First-principles data

HSE06 predicts that the N(O)–F(O) center in θ-alumina (charge +1, spin 1/2, on the O site with 3 Al at a mean 1.83 Å and the O site with 3 Al at a mean 1.79 Å, about C1 symmetry, nucleus: Al with 3 O at 1.75 to 1.79 Å and 1 N at 1.83 Å, 1.83 Å from the atom with the most spin) has a quadrupole coupling eQVzz/h of ²⁷Al of 5.23 MHz, a field-gradient asymmetry η of 0.63, a net spin on the atom (in its Voronoi cell) of 0.004 electrons, a net s spin on the atom (in its PAW sphere) of -0.004 electrons, a net p spin on the atom (in its PAW sphere) of -0.004 electrons and a net d spin on the atom (in its PAW sphere) of 0.004 electrons.
PBEsol on HSE06 geometries predicts that vanadium substituting for Al in wurtzite aluminum nitride (charge 0, spin 1, about C3v symmetry, nucleus: Al with 4 N at 1.88 to 1.90 Å, 3.12 Å from the atom with the most spin, mean of 3 alike) has a quadrupole coupling eQVzz/h of ²⁷Al of 1.89 MHz and a net spin on the atom (in its Voronoi cell) of 0.010 electrons.